Computed values

formula, system, method, remark, length of the B–Cl bond [Å], boron–fluorine bond distance to the surface [Å], height h above the top non-H atom of the adsorbate-free slab [Å]
fluorine-passivated Si(111) surface with one F per outermost Si atom, "B atom (in BCl2; bonded to 2 Cl, and to F of the surface) of reacted BCl3 (split into BCl2F (with F from the slab, with no bond to the surface) and Cl (on Si)), coverage 0.87 per nm²", r2SCAN+rVV10, an idealized termination; other products may be lower, 1.74, 1.31, 2.7